DFT results

Compound & Space group & Case & Method & ΔE vs. the undeformed cell [meV/atom] & Mean in-plane normal stress in the tension-positive convention [GPa] \\
\hline
ordered ZnS₀.₅Se₀.₅ & P3m1 & +1.6% biaxial strain in the (0001) plane, other dimensions held & DFT (PBEsol) & 4.165 & 2.502 \\